## AgLi in No. 156, +2% strain applied along the [11-20] axis
WC results
calculated band gap: 0.00 eV

## Ge4ScBi3Te10 in Pm
r2SCAN results
hole mass (harmonic mean over directions): 0.227 m_e

## TiMnPb2Si2 in C2/m
SCAN results
net magnetic moment: 0.61 μB/atom

## GaInCdSe4 in No. 82, -4.5% (110) biaxial strain, out-of-plane dimension fixed
r2SCAN results
mean electron effective mass: 0.15 m_e